formula & symmetry & system & functional & remark & result \\
\hline
CdGaSbS & R3m & self-trapped electron & r2SCAN+rVV10 & no self-trapped carrier was found & E_trap 0.00 eV \\
Ti2O(PO4)2 & No. 2 & small hole polaron & r2SCAN & - & E_trap 0.92 eV; level position above the VBM 2.23 eV; lattice distortion energy 1.31 eV \\